Calculated properties

Calculations on a wurtzite-type Al<sub>0.67</sub>Sc<sub>0.33</sub>N(0001) capacitor with Ti-terminated TiN(111) electrodes at zero bias (8 cation planes thick, ordered alloy with zigzag chains of the rarer cation, rock-salt TiN strained to fit the film, abrupt single-domain model, polarized from bottom to top, with one N moved from the film's outermost layer into the electrode at the bottom interface, one per 55 Å², neutral cell, planes counted from the interface that the polarization points away from) with r2SCAN+rVV10 (remark: not checked against measurements; the electrode is strained by up to 5.6%) yield an average cation Bader charge in cation layer 7 of 2.22 e and an average cation Bader charge in cation layer 8 of 1.74 e. With DFT (r2SCAN), we obtain for cubic SrTiO3 (Pm-3m) with Sb on 6.25% of the Ti sites (1.0×10²¹ cm⁻³) (periodic array of neutral dopants, at the undoped r2SCAN lattice, no spin-orbit coupling) (remark: not checked against measurements; forms that distort the whole host were lower) a Fermi velocity relative to that of the undoped band, corrected for supercell zone folding of 0.95, a Fermi-surface spectral weight of the unfolded band of 87 %, a relative Sb weight in the band's Fermi-surface states of 0.2 % and a projected weight of the undoped band on the atom to be replaced, at the Fermi surface of 6.1 %. With DFT-PBEsol, we obtain for atomic B_ads on the (111) face of cubic Cu in Fm-3m, No. 225 (unreconstructed, with the B step (close-packed, with a triangular microfacet), on the vicinal (332) surface with terraces 11.7 Å wide, one B per 7.6 Å of step, with B at the step, in an fcc hollow, bonded to 1 Cu of the terrace and 2 Cu of the step's edge) a vertical distance above the unrelaxed step edge of 1.09 angstrom, a signed horizontal distance from the ideal, unrelaxed step edge (downhill positive) of -0.79 angstrom and a d<sub>min</sub>(B-Cu) of 1.90 angstrom. With r2SCAN+rVV10 on rescaled r2SCAN geometries, we obtain for a C<sub>i</sub> center in cubic W in Pm-3n, No. 223 (most stable site, C next to 5 W, C taken from CH4 with release of H2) (remark: the same calculation in r2SCAN missed its lab check on heats of solution) a solution energy E<sub>sol</sub> excluding zero-point energy of 3.16 eV and an E<sub>sol</sub> incl. r2SCAN ZPE of 2.60 eV. Calculations on the La<sub>Hf</sub>–Si<sub>Hf</sub> center in zircon-type HfSiO<sub>4</sub> (charge -1, atom: O with 1 Si at 1.60 Å and 1 Hf at 2.11 Å, 2.7 Å from the defect) with HSE06 ΔSCF on r2SCAN geometries (remark: such values missed their lab check) yield an O 1s XPS chemical shift relative to the defect-free host of -1.41 eV. Calculations on a Ge dangling bond (backed by two Si and one Ge) near the interface of SiO2 on relaxed Si0.5Ge0.5(001) (0.5 Å into the Si0.5Ge0.5 from interface 2, total charge 0, reaction: Ge• + HF → Ge-F + H) with LC-ωPBE (remark: one path at one site in one model; not checked against measurements) yield a reaction energy referenced to isolated reactants, with the products fully separated of 0.99 eV. With RPBE//r2SCAN+rVV10, we obtain for pristine rutile SnO<sub>2</sub>(110) after substitution of 2 Br for each of 3.1 O/nm² (1.29 nm² cell) (remark: sensitive to the slab's thickness) a surface-modification-induced change in vacuum level relative to the electrostatic potential at the slab center of 0.09 eV. Calculations on a C atom (bonded to 3 H and O; one of 3 alike) of intact adsorbed Si(nPr)(OMe)3 on Ru(0001), with a quarter layer of O in hcp hollows (2×2) (coverage 0.57 per nm²) with r2SCAN ΔSCF on r2SCAN+rVV10 geometries (remark: its lab check passed, but had no case like this) yield a C 1s core-level binding energy (CLBE, Fermi-level reference, aligned to one measured peak) of 286.27 eV. With DFT (r2SCAN), we obtain for the Hf<sub>La</sub>–H<sub>i</sub> center in A-type La<sub>2</sub>O<sub>3</sub> (charge 0, at a 4-fold site of O, Cs symmetry, local vibrational mode: the highest of 5) a harmonic frequency shift on replacing the defect's hydrogen with deuterium of -302.6 1/cm and a harmonic H/D frequency ratio with the defect's H replaced by D of 1.388. With G0W0@ωB97X-D3(BJ)//ωB97X-D3(BJ), we obtain for gaseous NiMe2(tmeda) (name: dimethyl(tetramethylethylenediamine)nickel) (remark: not checked against measurements) a BE of occupied level 25 (levels counted from the highest, degeneracies grouped) of 20.8 eV, a BE of occupied level 26 (levels counted from the highest, degeneracies grouped) of 22.1 eV, a BE of occupied level 27 (levels counted from the highest, degeneracies grouped) of 23.4 eV, a BE of occupied level 28 (levels counted from the highest, degeneracies grouped) of 24.7 eV, a BE of occupied level 29 (levels counted from the highest, degeneracies grouped) of 28.9 eV and a BE of occupied level 30 (levels counted from the highest, degeneracies grouped) of 29.6 eV. Calculations on an O atom (bonded to 1 In and 2 Ga; 3.20 Å from the defect) at an O vacancy (charge 0; the missing O was bonded to 2 In and 2 Zn; nearest metals Zn at 1.4 Å, In at 1.8 Å, Zn at 2.3 Å, In at 3.1 Å and Zn at 3.2 Å) in In-Ga-Zn oxide (amorphous, 1:3:2 metal atomic ratio) with HSE06 on r2SCAN geometries (remark: such values missed their lab check; a learned potential made the glass) yield a ¹⁷O NMR quadrupolar coupling parameter C_Q of 4.75 MHz. With r2SCAN + harmonic transition-state theory, we obtain for a Si dangling bond (backed by two O and one Si) near the interface of SiO2 on Si0.75Ge0.25(110) strained to Si (1.4 Å into the amorphous SiO2 from interface 1, total charge 0, reaction: Si-H + NH3 → Si-NH2 + H2) (remark: one path at one site in one model; an end point may not be fully relaxed; more than one step, with one saddle converged; only H's modes are counted, with one too many at the saddle; no tunnelling; not checked against measurements) a hydrogen/deuterium rate ratio of the forward reaction at 125 °C of 2.7, a hydrogen/deuterium rate ratio of the forward reaction at 400 °C of 1.6, a H/D KIE for the reverse step at 125 °C of 1.2 and a H/D KIE for the reverse step at 400 °C of 1.2. With r2SCAN+rVV10 on rescaled r2SCAN geometries, we obtain for He trapped at a vacancy of C in TiC in Fm-3m (He next to 6 Ti and 12 C) (remark: not checked against measurements) a binding energy E<sub>b</sub> between the vacancy and the He interstitial (zero-point vibrations omitted, positive if binding is favourable) of 3.09 eV and a He–vacancy binding energy (relative to interstitial He, positive for attraction, with r2SCAN ZPE correction) of 3.11 eV. Calculations on a cluster of 3 Pt atoms on Mo(110) precovered with 0.5 ML of O at threefold sites in a (2×1) pattern (lowest form found, including any reaction with the surface) with RPBE (remark: the same calculation in r2SCAN+rVV10 missed its lab check; may include a change of the surface itself; it reacts with the surface, and a lower structure may well be missing) yield an average adatom–adatom binding energy per atom of the cluster, isolated-adatom reference (positive = attractive) of 0.29 eV. With r2SCAN+rVV10, we obtain for a 3-atom Fe cluster on hydroxylated monoclinic HfO2(-111), with 2.3 terminal OH and 2.3 bridging OH per nm² (lowest form found, unreacted with the surface) (remark: this method missed its lab check; may include a change of the surface itself; rests on an intact structure that is metastable against reacting with the surface) an energy cost of splitting off one atom as an isolated adatom of 1.05 eV. Calculations on the gas-phase dissociative electron attachment e⁻ + SbCl2(OSiMe3) → SbCl(OSiMe3) + Cl⁻ with r2SCAN-D4//ωB97X-D3(BJ) (remark: not checked against measurements) yield a minimum energy thermochemically required for the reaction at 0 K of -0.02 eV. With G0W0@ωB97X-D3(BJ)//ωB97X-D3(BJ), we obtain for gaseous TeMe(OtBu) (name: (tert-butoxo)(methyl)tellurium) a BE of occupied level 1 (levels counted from the highest, degeneracies grouped) of 7.7 eV. Calculations on CH<sub>3</sub>CH<sub>2</sub>OH(ad) → CH<sub>3</sub>CH<sub>2</sub>O(ad) + H(ad) on Cp/Ir(111) (Cp precoverage 1.9 × 10¹⁴ cm⁻²) (1.61 nm² cell) with harmonic transition-state theory on r2SCAN+rVV10//rev-vdW-DF2 (remark: the same calculation in rev-vdW-DF2 missed its lab check on clean surfaces' barriers; the layer has a lower arrangement that the search missed) yield a 200 °C forward rate constant, log10(k/s⁻¹) of 6.6, a 300 °C forward rate constant, log10(k/s⁻¹) of 7.6, a 400 °C forward rate constant, log10(k/s⁻¹) of 8.3 and a log10 of the reverse reaction rate per site in s⁻¹ at unit coverages and 300 °C of 6.8. With B3LYP-D4/C-PCM with no outer waters, we obtain for aqueous [Pt(CH2N5)(OH)(H2O)2] (square planar, singlet, ligand bound by 1 ring N; ligand, in any protonation state: 5-aminotetrazolate) a highest ν<sub>harm</sub> of 3764 1/cm. Calculations on carbon hopping between interstitial positions in hexagonal HfB<sub>2</sub> in P6/mmm, No. 191 (at the highest saddle for diffusion within the (001) plane, C next to 2 B, host B displaced off the lattice sites) with DFT (r2SCAN) yield a Bader charge on C of -2.33 e and a C Bader volume of 10.4 Å³. Calculations on gaseous ZrCpBr2 (name: dibromo(cyclopentadienyl)zirconium) with G0W0@ωB97X-D3(BJ)//ωB97X-D3(BJ) (remark: not checked against measurements) yield a BE of occupied level 13 (levels counted from the highest, degeneracies grouped) of 23.0 eV, a BE of occupied level 14 (levels counted from the highest, degeneracies grouped) of 23.3 eV, a BE of occupied level 15 (levels counted from the highest, degeneracies grouped) of 27.7 eV, a BE of occupied level 16 (levels counted from the highest, degeneracies grouped) of 36.6 eV and a BE of occupied level 17 (levels counted from the highest, degeneracies grouped) of 37.2 eV. With r2SCAN+rVV10, we obtain for the reaction N2(g) → N2* (addition to dangling bonds; one N atom bonds to each site) at two top atoms that face each other across a trough (bare Si and bare C) on otherwise H-terminated 4H-SiC(11-20) (1.07 nm² cell) (remark: one of the step's bonds has already formed) a ZPE correction to the adsorption energy of the unreacted adsorbed state of 0.09 eV. Calculations on a Ru<sub>Zr</sub> center in monoclinic ZrO<sub>2</sub> (charge -3, spin 1/2, about C1 symmetry, nucleus: Zr with 7 O at 2.12 to 2.30 Å and 1 Ru at 2.68 Å, 2.68 Å from the atom with the most spin) with r2SCAN on HSE06 geometries (remark: hardly checked against measurements for such a metal; this charge is never the stable one; the isotropic part is numerically unsure by about 3 MHz; the isotropic part lacks core polarization; in a test radical the isotropic part was over 25% off the all-electron value) yield a ⁹¹Zr isotropic hyperfine coupling constant of 1.32 MHz. Calculations on randomly placed Ge atoms on Al sites in Al in Fm-3m (12.0 per 100 lattice sites) with r2SCAN on PBEsol geometries yield an approximate percentage of the projected density of states at E<sub>F</sub> on Al atoms of 75 % and an approximate percentage of the projected density of states at E<sub>F</sub> on Ge atoms of 24 %. Calculations on an O atom (bonded to 2 In, 1 Ga and 1 Zn at 1.99 to 2.34 Å) in In-Ga-Zn oxide (amorphous, 3:1:1 metal atomic ratio) (defect-free, quenched sample 5) with r2SCAN with semicore states (remark: such values missed their lab check; a learned potential made the glass) yield a ¹⁷O NMR quadrupolar coupling parameter C_Q of -2.07 MHz. With r2SCAN+rVV10, we obtain for wurtzite GaN with Cr on 25% of the cation sites (stress-free, one quasi-random Ga36Cr12N48 cell, uniform polarization reversal through the layered hexagonal structure) (remark: not checked against measurements; a structure has almost no gap, so the k-mesh may be too coarse; an electronic state is unsure) a switching barrier E<sub>b</sub> of 270.7 meV per formula unit and an end-point energy difference of the switching path (final minus initial) at fixed dopant arrangement of 2.1 meV per formula unit. With LAK on r2SCAN+rVV10 geometries, we obtain for 2H-WSe2 (P63/mmc) with Ti on 12.5% of the W sites (2.0×10²¹ cm⁻³) (bulk layered crystal, periodic array of neutral dopants, at the undoped r2SCAN+rVV10 lattice, no spin-orbit coupling) (remark: not checked against measurements; its carriers are neither clearly free nor bound) an undoped-host energy of the conduction valley 0.25 of the way from K toward H, measured from the CBM of 0.263 eV, a change on doping in the energy of the conduction valley at 0.25 of the way from K to H relative to the band edge of -0.016 eV and an undoped-host depth of the valence-band extremum at K below the valence-band edge of 0.223 eV. Calculations on an O atom (bonded to 1 Ga and 3 Zn; 3.21 Å from the defect) at an O vacancy (charge +2; the missing O was bonded to 4 Zn; nearest metals Zn at 2.0 Å, Zn at 2.2 Å, Zn at 2.6 Å, Zn at 2.9 Å and Zn at 3.3 Å) in amorphous Ga-Zn-O with Ga:Zn = 1:5 with LAK on r2SCAN geometries (remark: such values missed their lab check; a learned potential made the glass) yield a ¹⁷O NMR quadrupolar coupling parameter C_Q of -3.74 MHz. Calculations on an atomic H overlayer on TiSi(210) with mixed Si/Ti termination (axes b < c < a, 10.3 H atoms/nm²) with BEEF-vdW on rescaled rev-vdW-DF2 geometries (remark: the same calculation in rev-vdW-DF2 missed its lab check on pure metals) yield a mean adsorption energy per H atom relative to gaseous ½ H<sub>2</sub>, negative if exothermic of 0.03 eV. Calculations on one HCl molecule in non-crystalline TiSi<sub>2</sub>O<sub>6</sub> (at one cell's bottleneck, in a ring of 1 Ti, 7 Si and 8 O atoms, centred 1.75 Å from the nearest atom of the undisturbed glass, closest contact H to O 1.73 Å) with PBE0-D3(BJ) on r2SCAN+rVV10 geometries (remark: not checked against measurements; a learned potential made the glass; for the intact gas, which may also react with the glass) yield a permeation barrier (highest point on the lowest-barrier path through the glass, relative to the free gas) of 1.31 eV and a diffusion energy barrier ΔE<sub>diff</sub> (top of the easiest pathway through the glass, with the lowest-energy site as zero) of 1.84 eV. Calculations on vacancy-assisted iridium migration in tetragonal NbAl<sub>3</sub> in I4/mmm, No. 139 (on Al's site, paired with a vacancy of Al, rich limits set by the pure elements or spontaneous vacancies, ignoring other compounds) with optB86b-vdW on r2SCAN geometries (remark: the same calculation in r2SCAN missed its lab check; diffusion in real samples may be far faster) yield an activation energy for diffusion including vacancy formation in the niobium-rich limit of 3.53 eV and an activation energy for diffusion including vacancy formation in the aluminum-rich limit of 4.09 eV. Calculations on a Zn atom (bonded to 4 O at 1.90 to 2.04 Å) in amorphous Ga-Zn-O with Ga:Zn = 1:2 (defect-free, quenched sample 4) with r2SCAN with semicore states (remark: such values missed their lab check; a learned potential made the glass; the sign means little, as η is near 1) yield a ⁶⁷Zn NMR quadrupolar coupling parameter C_Q of 23.9 MHz.